PoGa2Se4 in I4/m by PBEsol -> E_form -0.44 eV per atom
MgCa2PAs in Cmc21 by B1WC -> theoretical band-gap energy 2.15 eV
PbSrTeO6 in P312, +3% shear strain between [0001] and [11-20] by r²SCAN+rVV10 -> theoretical band-gap energy 2.34 eV
Ni6GeAs in P4/mmm, on the lattice of Ni6SnAs by HSE12s -> theoretical band-gap energy 0.00 eV